Calculated properties

amorphous SiO2 with 4.1 OH per nm², C atom (in a molecule with no bond to the surface; bonded to H, O and 2 C) of intact adsorbed iPrOH, coverage 0.69 per nm² by r2SCAN+rVV10 (remark: one small patch, and a learned potential made the glass; the surface is metastable, as it has a lower form) => bond length d(C-H) 1.10 Å, bond length d(C-O) 1.45 Å, minimum C–C bond length 1.51 Å, C-C bond length (max) 1.52 Å, Δz above the uppermost heavy atom of the adsorbate-free surface 0.1 Å